First-principles data

Formula  Case  Method  Remark  Hydrogen absorption energy E_abs referenced to gas-phase 1/2 H2 (negative values are exothermic) [eV]  Energy relative to adsorbed H [eV]
H absorbed interstitially just under the (100) surface of Pd  most stable subsurface site within 2.15 Å of the surface, 1.6 H per nm²  rev-vdW-DF2  this method missed its lab check on pure metals  -0.10  0.37